## La3Pt4Ge2(010) surface (C2/m), 4.3 Å film
PBEsol results
density of states N(E) averaged over approximately EF ± 0.2 eV: 0.703 states/eV per atom

## PtCu3(11-20) surface (R-3m), 5.3 Å film
PBEsol results
remark: doubtful: the k-mesh, or the interpolation on it, may be too coarse
density of states N(E) averaged over approximately EF ± 0.2 eV: 0.385 states/eV per atom

## W2Al5 (P4/mbm), (100) surface, 4.6 Å film
r2SCAN results
density of states N(E) averaged over approximately EF ± 0.2 eV: 0.621 states/eV per atom

## KRhF6 (R-3), (11-20) surface, 7.5 Å film
PBEsol results
density of states N(E) averaged over approximately EF ± 0.2 eV: 0.927 states/eV per atom
spin polarization near EF: -100 %
maximum site-projected spin moment: 1.025 μB

## Y2ScCu3(101) surface (P4/mmm), 6.4 Å film
HSE06 results
density of states N(E) averaged over approximately EF ± 0.2 eV: 0.747 states/eV per atom

## Ti2TaRu6Al3(10-10) surface (P-3m1), 3.7 Å film
r2SCAN+SOC results
density of states N(E) averaged over approximately EF ± 0.2 eV: 0.838 states/eV per atom

## CoIn8 (P-62m)
LDA results
density of states N(E) averaged over approximately EF ± 0.2 eV: 0.484 states/eV per atom

## MgLa2Ga2, (100)-oriented film, about 8 Å thick (on the ordered crystal's own axes), with Sn for the outermost Ga
HSE06 results
density of states N(E) averaged over approximately EF ± 0.2 eV: 0.560 states/eV per atom

## Hf2CSe (R3m)
HSE06 results
density of states N(E) averaged over approximately EF ± 0.2 eV: 0.105 states/eV per atom

## UCuGa(10-10) surface (P6_3/mmc), 15.8 Å film
LDA results
density of states N(E) averaged over approximately EF ± 0.2 eV: 1.544 states/eV per atom
spin polarization near EF: 30.18 %
maximum site-projected spin moment: 1.568 μB

## V2CS2 (P-3m1), sheet, 2 layers
r2SCAN results
density of states N(E) averaged over approximately EF ± 0.2 eV: 0.326 states/eV per atom

## ZrTaSi(100) surface (P4/nmm), 5.7 Å film
LDA results
density of states N(E) averaged over approximately EF ± 0.2 eV: 1.177 states/eV per atom

## MgB(11-20) surface (R-3m), 7.8 Å film
LDA results
density of states N(E) averaged over approximately EF ± 0.2 eV: 0.292 states/eV per atom

## SrZn2Al5 (Immm), (100) surface, 10.4 Å film
r2SCAN+D4 results
density of states N(E) averaged over approximately EF ± 0.2 eV: 0.330 states/eV per atom

## TiVMo2N4(11-20) surface (P3m1), 5.6 Å film
HSEsol+SOC results
density of states N(E) averaged over approximately EF ± 0.2 eV: 0.320 states/eV per atom

## Ti2Nb3N5 (I4/mmm)
HSEsol results
density of states N(E) averaged over approximately EF ± 0.2 eV: 0.347 states/eV per atom

## Hf5N4(10-11) surface (R-3m), 11.0 Å film
r2SCAN results
remark: doubtful: the cells may differ in a second way, such as a distortion that only some of them made, so their differences needn't come from the stated change
density of states N(E) averaged over approximately EF ± 0.2 eV: 0.409 states/eV per atom

## BaNiCu2 (R-3m)
r2SCAN results
density of states N(E) averaged over approximately EF ± 0.2 eV: 0.557 states/eV per atom
mean Fermi speed: 4.668 10⁵ m/s

## InSn5, (010)-oriented film, about 14 Å thick ({110} on the underlying tetragonal axes), with Si for the outermost Sn
r2SCAN results
density of states N(E) averaged over approximately EF ± 0.2 eV: 0.473 states/eV per atom

## ZnIn5Ga4 (C2/m)
r2SCAN+D3(BJ)-ATM results
remark: doubtful
density of states N(E) averaged over approximately EF ± 0.2 eV: 0.361 states/eV per atom

## La2Sc2Sb2P(100) surface (I4/mmm), 9.6 Å film
PBEsol results
density of states N(E) averaged over approximately EF ± 0.2 eV: 1.194 states/eV per atom

## Mn4Co3Ni(110) surface (P4/mmm), 4.0 Å film
r2SCAN+rVV10 results
density of states N(E) averaged over approximately EF ± 0.2 eV: 0.651 states/eV per atom
spin polarization near EF: -48.79 %
maximum site-projected spin moment: 4.112 μB

## ZrMoSi(001) surface (Pnma), 8.2 Å film
r2SCAN results
density of states N(E) averaged over approximately EF ± 0.2 eV: 0.681 states/eV per atom

## IrCo5(010) surface (Cm), 6.4 Å film
HSE06 results
density of states N(E) averaged over approximately EF ± 0.2 eV: 0.249 states/eV per atom
spin polarization near EF: -2.89 %
maximum site-projected spin moment: 2.160 μB

## Ti4Fe5Ga(101) surface (P4/mmm), 5.7 Å film
PBEsol results
density of states N(E) averaged over approximately EF ± 0.2 eV: 0.808 states/eV per atom
spin polarization near EF: -16.80 %
maximum site-projected spin moment: 2.575 μB

## InAl2C(10-10) surface (P6_3/mmc), 8.1 Å film
PBEsol results
density of states N(E) averaged over approximately EF ± 0.2 eV: 0.143 states/eV per atom

## TiRh5(100) surface (Cmmm), 7.6 Å film
LDA results
density of states N(E) averaged over approximately EF ± 0.2 eV: 1.369 states/eV per atom

## YNiAl2 (Cmmm)
r2SCAN results
density of states N(E) averaged over approximately EF ± 0.2 eV: 0.572 states/eV per atom

## Ti2MoAu(110) surface (Fm-3m), 8.9 Å film
optB88-vdW results
density of states N(E) averaged over approximately EF ± 0.2 eV: 0.946 states/eV per atom

## InTeS (Cmcm), (010) surface, 13.8 Å film
LDA results
density of states N(E) averaged over approximately EF ± 0.2 eV: 0.744 states/eV per atom

## NiSn (P6/mmm), (10-10) surface, 10.6 Å film
r2SCAN+rVV10 results
density of states N(E) averaged over approximately EF ± 0.2 eV: 0.613 states/eV per atom

## FeCo2Pt, (100)-oriented film, about 7 Å thick, with Cu for the outermost Fe
PBEsol results
density of states N(E) averaged over approximately EF ± 0.2 eV: 1.079 states/eV per atom
spin polarization near EF: -62.20 %
maximum site-projected spin moment: 2.699 μB